Compound & Space group & Case & Functional & Result \\
\hline
cubic calcium titanium oxide & Pm-3m, cubic & - & GGA-PBE & conduction-band effective mass 0.56 mₑ \\
AuCuSn8 & C222 & -2.4% biaxial strain in the (100) plane & SevenNet-l3i5 (machine-learned potential) & volume per atom 25.1 Å³ per atom \\
tetragonal lithium gallium oxide & P4mm, tetragonal & - & LDA & formation enthalpy -1.85 eV per atom \\
TaVSe5 & C2/m & - & GGA-PBEsol & volume per atom 35.9 Å³ per atom \\